Calculated properties

amorphous InGaZnO4 cooled from the melt at 270 K/ps, O atom (bonded to 1 In, 2 Ga and 1 Zn; 3.15 Å from the defect) at interstitial H (charge -1; as H on metal; nearest metals Ga at 1.6 Å, Zn at 2.5 Å, Zn at 2.8 Å, Ga at 3.1 Å and Ga at 3.2 Å) / LAK on r2SCAN geometries (remark: such values missed their lab check; a learned potential made the glass; usually not the lowest form at this charge; the sign means little, as η is near 1) / quadrupole coupling C_Q of ¹⁷O -1.03 MHz